Calculated properties

We ran DFT-HSE06 on CuSc₅Se₆S₂ (space group R3m) (biaxially strained by +0.5% in the (0001) plane) and found that its lattice constant a is 7.786 Å, its cell parameter along the c axis is 18.97 Å, its volumetric mass density is 4.133 g cm⁻³, its mean distance to the closest neighbouring atom is 2.513 Å, its shortest Sc–neighbor distance in the first coordination shell is 2.456 Å and its longest Sc bond length in the first coordination shell is 2.754 Å. When MgRb₂H₄ (space group I4/mmm) is calculated with DFT-HSE06, the calculated smallest valence-to-conduction band gap at the same k-point is 4.633 eV, the modulus of rigidity (Hill average) is 14.95 GPa, the isotropic Young's modulus in the Voigt–Reuss–Hill (VRH) scheme is 35.81 GPa, the second-order elastic constant C11 is 42.85 GPa, the second-order elastic constant C12 is 13.22 GPa and the second-order elastic constant C13 is 9.14 GPa. We ran DFT-HSE06 on InBN₂ (space group P6̄m2) (at the lattice parameters of GaBN₂) and found that its calculated band-gap energy is 0.00 eV. We ran DFT-r2SCAN on V₅Se₂S₂ (space group C2/m) (biaxially strained by +2.4% in the (001) plane) and found that its V/N is 15.4 Å³/atom.